First-principles data

[DFT-r2SCAN] Ga4P2AsSb (space group P-4m2): calculated widest gap near the Fermi level = 0.872 eV, calculated gap between filled and empty levels = 0.872 eV
[DFT-r2SCAN] molybdenum nickel silicide MoNi2Si3 (space group R3m), Re replacing Mo (ReMo), substituted fraction x = 1/4: density of states within about 0.4 eV of the Fermi level = 0.467 states/eV per atom
[DFT-PBEsol] Ba2Ag2AsSb (space group P-6m2), (11-20) surface, 9.4 Å film: surface energy = 0.75 J/m²
[AM05] Hf-Pd compound HfPd (space group Cmcm): density of states within about 0.4 eV of the Fermi level = 0.722 states/eV per atom
[DFT-r2SCAN] lanthanum nickel gallium germanide La2Ni3GaGe4 (space group P-4m2), neutral Ge interstitial (Ge_i), 30-atom cell, chemical potentials of the pure elements: formation energy = 2.54 eV
[MACE-MPA-0 (machine-learned potential)] lithium yttrium sulfide LiYS2 (space group I41/amd), (100) facet, 10.8 Å thick layer: surface energy = 0.43 J/m²
[DFT-PBEsol] stannite Cu2ZnSnSe4, Na replacing Sn (NaSn), substituted fraction x = 1/4: substitution energy = 0.73 eV
[DFT-HSE06] Y4AlCl5 (space group C2/m), (010) surface, 5.6 Å film: work function = 3.03 eV
[DFT-r2SCAN] PtSbS (space group P213), neutral S on the Pt site (SPt), 24-atom simulation cell: mean outward shift of the defect site's first shell of neighbours = 0.161 Å, largest shift of a host atom = 0.171 Å
[DFT-r2SCAN] KAuCl4 (space group P21/c), Ge substituting for Au (site 1 of 2), 1 in 4: net spin moment of the cell = 1 μB, largest spin moment on one atom = 0.437 μB
[DFT-r2SCAN] Ru-Cu compound RuCu8 (space group I4/mmm): formation energy = 0.13 eV per atom
[PET-MAD-S 1.6 (machine-learned potential)] Ti8C4O3 (space group C2/m), Ge replacing C (GeC) (site 3 of 3), substituted fraction x = 1/8: substitution energy = 3.96 eV
[MACE-MPA-0 (machine-learned potential)] Cd4S3Se (space group Pmmm): shear modulus (Hill average) = 29.84 GPa, Young's modulus (Hill average) = 77.97 GPa, Poisson's ratio (Hill average) = 0.306, longitudinal speed of sound in a polycrystal = 4.218 km/s, transverse speed of sound in a polycrystal = 2.228 km/s, elastic Debye temperature = 266.4 K
[HSE03] yttrium scandium telluride YSc2Te4 (space group C2/m), (001) facet, 19.2 Å thick layer: density of states within about 0.2 eV of the Fermi level = 0.440 states/eV per atom
[DFT-HSE06] MgHg4S3Se2 (space group F222): volume = 26.8 Å³ per atom
[DFT-PBEsol] EuPt4In (space group F-43m), Ba substituting for Eu, 1 in 4: lattice constant a = 7.617 Å, mean distance from the doped site to its 16 nearest neighbours = 3.245 Å, change in volume per atom = 1.506 %